Calculations on PbBi2O4 [P21] with HSE06 yield a HSE06 energy gap of a single layer in vacuum of 2.60 eV.